[r2SCAN+U+rVV10] Rb2WI2Br4 (I4/mmm): spin polarisation of the current along its most favourable direction = 0.0 %, largest altermagnetic band splitting = 0.00 eV, mean altermagnetic spin-splitting energy ⟨ΔE⟩ = 0.000 eV